DFT results

We ran LAK ΔSCF on r2SCAN geometries on an In atom (with a share of the trapped electrons; neighbours O at 2.21 and 2.41 Å; nearest metal Zn at 3.42 Å; 3.1 Å from the defect) at interstitial H (charge -1; as a hydroxyl; nearest metals Ga at 2.4 Å, In at 2.5 Å, In at 2.7 Å, In at 2.9 Å and In at 3.1 Å) in InGaZnO<sub>4</sub> (amorphous) (remark: not checked against measurements; a learned potential made the glass; metals trap two of the electrons, and in HSE06 such forms are almost never as stable as charge +1; includes a lasting rearrangement of the glass; without the cell's charged background, about 0.2 eV higher per unit of positive charge) and found that its core-level In 3d binding-energy shift (relative to its element's mean in the defect-free film) is -0.22 eV.
When the nearest metal to an H on metal at an O vacancy holding two H (charge 0) in amorphous InGaZnO_x (In/Ga/Zn molar ratio 1/1/2) is calculated with LAK ΔSCF on r2SCAN geometries (remark: not checked against measurements; a learned potential made the glass; some sites include a lasting rearrangement of the glass), the core-level In 3d binding-energy shift (relative to its element's mean in the defect-free film, mean over 5 sites where that is In) is 0.27 eV, the core-level In 3d binding-energy shift (relative to its element's mean in the defect-free film, lowest of 5 sites where that is In) is 0.13 eV, the core-level In 3d binding-energy shift (relative to its element's mean in the defect-free film, highest of 5 sites where that is In) is 0.54 eV, the scatter (1σ) of the core-level In 3d binding-energy shift (over 5 sites where that is In) is 0.17 eV, the core-level Zn 2p binding-energy shift (relative to its element's mean in the defect-free film, mean over 4 sites where that is Zn) is -0.02 eV and the core-level Zn 2p binding-energy shift (relative to its element's mean in the defect-free film, lowest of 4 sites where that is Zn) is -0.67 eV.
When an In atom (bonded to 6 O at 2.13 to 2.32 Å; 0.7 Å into the amorphous InGaZn4O7 from the interface) in a stack of a-Al<sub>2</sub>O<sub>3</sub> on a-InGaZn<sub>4</sub>O<sub>7</sub> is calculated with HSE06 ΔSCF (remark: atoms' shifts narrowly missed their lab check; one small model of the interface), the core-level In 3d binding-energy shift (relative to the mean line inside the amorphous InGaZn4O7) is 0.41 eV.
We ran LAK ΔSCF on r2SCAN geometries on an In atom (with a share of the trapped electrons; neighbours O at 2.13, 2.18 and 2.21 Å; nearest metal In at 2.74 Å; 2.69 Å from the defect) at interstitial H (charge -1; as a hydroxyl; nearest metals Ga at 2.5 Å, In at 2.6 Å, In at 2.7 Å, Ga at 2.8 Å and In at 3.1 Å) in amorphous InGaZnO_x (In/Ga/Zn molar ratio 4/1/1) (remark: not checked against measurements; a learned potential made the glass; metals trap two of the electrons, and in HSE06 such forms are almost never as stable as charge +1; includes a lasting rearrangement of the glass; without the cell's charged background, about 0.2 eV higher per unit of positive charge) and found that its core-level In 3d binding-energy shift (relative to its element's mean in the defect-free film) is -0.08 eV.
We ran PBEsol ΔSCF on r2SCAN geometries on an arsenic–indium divacancy (V<sub>As</sub>–V<sub>In</sub>) in CuAu-I ordered GaInAs<sub>2</sub> (P-4m2, tetragonal) (In and Ga in alternate (001) planes (the real alloy is mostly random), charge 0, atom: In with 3 As at 2.57 to 2.60 Å, 3.1 Å from the defect) (remark: such values missed their lab check, which had only other elements; one k-point can split like atoms by about 0.3 eV; less sure, as charge may have moved towards the hole) and found that its core-level In 3d binding-energy shift (relative to the perfect crystal) is 0.54 eV.
We ran HSE06 ΔSCF on r2SCAN geometries on an In atom (with a share of the trapped electrons; neighbours O at 2.06, 2.27, 2.27 and 2.65 Å; nearest metal Ga at 2.91 Å; 3.59 Å from the defect) at interstitial H (charge -1; as a hydroxyl; nearest metals Ga at 2.4 Å, Zn at 2.7 Å, Ga at 2.8 Å, Zn at 2.8 Å and Zn at 3.0 Å) in amorphous InGaZnO_x (In/Ga/Zn molar ratio 3/1/1) (remark: not checked against measurements; a learned potential made the glass; it may ionize in a larger cell; metals trap two of the electrons, and in HSE06 such forms are almost never as stable as charge +1; includes a lasting rearrangement of the glass; without the cell's charged background, about 0.2 eV higher per unit of positive charge) and found that its core-level In 3d binding-energy shift (relative to its element's mean in the defect-free film) is -0.88 eV.
We ran r2SCAN ΔSCF on an In atom (neighbours O at 2.05, 2.16, 2.16, 2.21 and 2.38 Å; nearest metal Zn at 3.19 Å; 2.38 Å from the defect) at an O vacancy (charge +2; the missing O was bonded to 3 In and 1 Ga; nearest metals In at 2.0 Å, In at 2.4 Å, In at 2.7 Å, Ga at 2.9 Å and In at 3.2 Å) in amorphous InGaZnO_x (In/Ga/Zn molar ratio 4/2/3) (remark: not checked against measurements; a learned potential made the glass; without the cell's charged background, about 0.2 eV higher per unit of positive charge) and found that its core-level In 3d binding-energy shift (relative to its element's mean in the defect-free film) is 0.48 eV.
We ran r2SCAN ΔSCF on an In atom (with a share of the trapped electrons; neighbours O at 2.19, 2.28, 2.39 and 2.47 Å; nearest metal In at 2.80 Å; 2.52 Å from the defect) at interstitial H (charge -1; as a hydroxyl; nearest metals Zn at 2.2 Å, In at 2.5 Å, In at 2.6 Å, Ga at 2.7 Å and Zn at 2.7 Å) in amorphous InGaZnO_x (In/Ga/Zn molar ratio 2/2/1) (remark: not checked against measurements; a learned potential made the glass; metals trap two of the electrons, and in HSE06 such forms are almost never as stable as charge +1; includes a lasting rearrangement of the glass; without the cell's charged background, about 0.2 eV higher per unit of positive charge) and found that its core-level In 3d binding-energy shift (relative to its element's mean in the defect-free film) is 0.02 eV.